Computed values

ZrTiAg4 (space group P4/mmm) by DFT-r2SCAN → site moments (Zr) -0.44 μB, site moments (Ti) 0.83 μB
tetragonal Ta5VFe4 (space group P4/mmm) by DFT-r2SCAN → site moments (V) -1.06 μB